Computed values

We ran transition-state theory on optB88-vdW//r2SCAN+rVV10 on bis(ethylcyclopentadienyl)ruthenium adsorbed on a full inhibitor layer of butanethiol (bound by BuSH + NH2* → C4H9S* + NH3; 3.4 per nm²) on NH2/H-terminated Si(100)-(2×1) (one of each per dimer, all NH2 on the same side of the dimer row) (1.18 nm² cell, gas at 10 Pa) (remark: not checked against measurements; with estimated vibrations) and found that its log10 of the equilibrium fractional coverage by the intact molecule, ignoring reactions (250 °C) is -6.6.
When bis(acetylacetonato)dioxomolybdenum adsorbed on a full inhibitor layer of bis(dimethylamino)dimethylsilane (bound by SiMe2(NMe2)2 → SiC4H12N* + C2H6N*; 1.3 per nm²), less one molecule per cell, on bare W(110) slab (1.48 nm² cell, gas at 10 Pa) is calculated with transition-state theory on r2SCAN+rVV10 (remark: not checked against measurements; with estimated vibrations), the log10 of the equilibrium fractional coverage by the intact molecule, ignoring reactions (250 °C) is 0.0.
When (cyclopentadienyl)indium adsorbed on a full inhibitor layer of butanethiol (bound by BuSH → C4H9S* + ½ H2; 5.9 per nm²), less one molecule per cell, on bare Mo(110) slab (1.54 nm² cell, gas at 10 Pa) is calculated with transition-state theory on r2SCAN+rVV10 (remark: not checked against measurements; with estimated vibrations), the log10 of the equilibrium fractional coverage by the intact molecule, ignoring reactions (250 °C) is -9.9.
We ran transition-state theory on r2SCAN+rVV10 on MoO2Cl2 adsorbed on TiN(111) with F adsorbed at full coverage in the would-be N positions of the next layer (0.93 nm² cell, gas at 10 Pa) (remark: not checked against measurements; includes a rearrangement of the surface) and found that its log10 of the equilibrium fractional coverage by the intact molecule, ignoring reactions (250 °C) is -7.2.
When SiH2I2 adsorbed on a full inhibitor layer of (dimethylamino)trimethylsilane (bound by SiMe3(NMe2) + H* → SiC3H9* + C2H7N; 2.8 per nm²) on amorphous SiO2 with 4.1 OH per 100 Å² of surface (1.45 nm² cell, gas at 10 Pa) is calculated with transition-state theory on rev-vdW-DF2//r2SCAN+rVV10 (remark: not checked against measurements; one patch of a glass that a learned potential made; the slab has a lower form; with estimated vibrations), the log10 of the equilibrium fractional coverage by the intact molecule, ignoring reactions (400 °C) is -11.0.
We ran transition-state theory on rev-vdW-DF2//r2SCAN+rVV10 on MoO2Cl2 adsorbed on a full inhibitor layer of aniline (bound by aniline → C6H6N* + ½ H2; 3.0 per nm²), less one molecule per cell, on bare Rh(111) slab (0.99 nm² cell, gas at 10 Pa) (remark: not checked against measurements; its electronic state is in doubt; r2SCAN+rVV10's magnetism here may be an artefact; with estimated vibrations) and found that its log10 of the equilibrium fractional coverage by the intact molecule, ignoring reactions (400 °C) is 0.0.
We ran transition-state theory on r2SCAN+rVV10 on tricarbonyl(trimethylenemethane)ruthenium adsorbed on a full inhibitor layer of 1-octanethiol (bound by OctSH → C8H17S* + ½ H2; 5.7 per nm²) on bare Ru(0001) slab (1.57 nm² cell, gas at 10 Pa) (remark: not checked against measurements; with estimated vibrations) and found that its log10 of the equilibrium fractional coverage by the intact molecule, ignoring reactions (250 °C) is -11.4.
We ran transition-state theory on rev-vdW-DF2//r2SCAN+rVV10 on (1-ethyl-1,4-cyclohexadiene)(ethylbenzene)ruthenium adsorbed on a full inhibitor layer of butanethiol (bound by BuSH → C4H9S* + ½ H2; 6.1 per nm²), less one molecule per cell, on bare Cu(111) slab (1.48 nm² cell, gas at 10 Pa) (remark: not checked against measurements; with estimated vibrations) and found that its log10 of the equilibrium fractional coverage by the intact molecule, ignoring reactions (250 °C) is -10.3.
When MoCl5 adsorbed on a full inhibitor layer of butylphosphonic acid (bound by BuPO3H2 → PC4H10O3* + ½ H2; 5.2 per nm²), less one molecule per cell, on distorted bare cubic TaN(100) surface (1.54 nm² cell, gas at 10 Pa) is calculated with transition-state theory on r2SCAN+rVV10 (remark: not checked against measurements; each molecule is taken to wait as the bound ion; the adsorbed precursor is ionized, so this holds only at about one per cell; the ideal slab's distortion is peculiar to this cell; the reference layer relaxed to a lower form; with estimated vibrations), the log10 of the equilibrium fractional coverage by the intact molecule, ignoring reactions (400 °C) is 0.0.
When MoCl5 adsorbed on β-Si3N4(0001) with 6.0 Si-H/nm² and 6.0 NH/nm² (1.50 nm² cell, gas at 10 Pa) is calculated with transition-state theory on HSE06-D3(BJ)//r2SCAN+rVV10 (remark: not checked against measurements; includes a rearrangement of the surface; the adsorbed molecule has a nearly broken bond), the log10 of the equilibrium fractional coverage by the intact molecule, ignoring reactions (250 °C) is 0.0.
We ran transition-state theory on r2SCAN+rVV10 on MoCl5 adsorbed on a full inhibitor layer of 1,2-ethanedithiol (bound by ethanedithiol + OH* → C2H5S2* + H2O; 2.7 per nm²) on amorphous Al2O3 with 7.2 OH per 100 Å² of surface (1.11 nm² cell, gas at 10 Pa) (remark: not checked against measurements; one patch of a glass that a learned potential made; the reference layer relaxed to a lower form; the slab has a lower form; with estimated vibrations) and found that its log10 of the equilibrium fractional coverage by the intact molecule, ignoring reactions (400 °C) is -4.9.
We ran transition-state theory on rev-vdW-DF2//r2SCAN+rVV10 on H2O adsorbed on a full inhibitor layer of butanethiol (bound by BuSH + OH* → C4H9S* + H2O; 3.8 per nm²) on disordered RuO2 layer on Ru(0001), with 3.8 OH per nm² (a model of ruthenium's native oxide) (1.57 nm² cell, gas at 10 Pa) (remark: r2SCAN+rVV10 missed its lab check on layers' densities and losses; its electronic state is in doubt; one patch of a glass that a learned potential made) and found that its log10 of the equilibrium fractional coverage by the intact molecule, ignoring reactions (250 °C) is -6.2.
We ran transition-state theory on HSE06-D3(BJ)//r2SCAN+rVV10 on tetrakis(dimethylamido)hafnium adsorbed on a full inhibitor layer of bis(dimethylamino)dimethylsilane (bound by SiMe2(NMe2)2 + H* → SiC4H12N* + C2H7N; 2.0 per nm²), less one molecule per cell, on amorphous MoO3 with 4.1 OH per nm² (a model of molybdenum's native oxide) (1.46 nm² cell, gas at 10 Pa) (remark: not checked against measurements; its electronic state is in doubt; one patch of a glass that a learned potential made; with estimated vibrations) and found that its log10 of the equilibrium fractional coverage by the intact molecule, ignoring reactions (250 °C) is 0.0.
We ran transition-state theory on r2SCAN+rVV10 on tetrakis(ethylmethylamido)hafnium adsorbed on clean NiSi(010) (Pnma setting, b the shortest axis) (2.26 nm² cell, gas at 10 Pa) (remark: not checked against measurements; the slab has a lower form) and found that its log10 of the equilibrium fractional coverage by the intact molecule, ignoring reactions (250 °C) is 0.0.
We ran transition-state theory on rev-vdW-DF2//r2SCAN+rVV10 on MoO2Cl2 adsorbed on a full inhibitor layer of 3-hexyne (bound by hexyne + H* → C6H11*; 2.5 per nm²), less one molecule per cell, on amorphous HfO2 with 6.7 OH per nm² (1.19 nm² cell, gas at 10 Pa) (remark: not checked against measurements; one patch of a glass that a learned potential made; with estimated vibrations) and found that its log10 of the equilibrium fractional coverage by the intact molecule, ignoring reactions (400 °C) is -8.5.
When tricarbonyl(trimethylenemethane)ruthenium adsorbed on a full inhibitor layer of 3-hexyne (bound by hexyne + H* → C6H11*; 2.8 per nm²) on (0001) surface of wurtzite CoO bearing 5.7 bridging OH groups per square nanometre, representing cobalt native oxide (1.40 nm² cell, gas at 10 Pa) is calculated with transition-state theory on r2SCAN+rVV10 (remark: not checked against measurements; with estimated vibrations), the log10 of the equilibrium fractional coverage by the intact molecule, ignoring reactions (250 °C) is -10.6.